Within r²SCAN, Cd3S2Se (#36) is found to have a calculated band gap of 1.4 eV. Ba2H2AtCl (#99) was studied in PBEsol, where its calculated band gap equals 3.0 eV. Within HSE06+D3(BJ), HfZr3S8 (Pm) is found to have a calculated band gap of 1.3 eV. Within HSE06, TiAg2BeS4 (#121) is found to have a calculated band gap of 2.0 eV. AlLaS2 (#31) was studied in HISS, where its calculated band gap equals 2.0 eV. C2GeSi5 (Pmm2) was studied in HISS, where its calculated band gap equals 0.0 eV. KC (#71) was studied in HSE06, where its calculated band gap equals 4.5 eV. CdMgO2 (#160) was studied in GW (G0W0 from r²SCAN), where its calculated band gap equals 2.2 eV.